Formula & System & Method & IP [eV] \\
\hline
gallium phosphide (GaP) & (101̄0)-oriented slab, approximately 10 Å thick, with N on the outermost P sites & DFT-PBEsol & 5.03 \\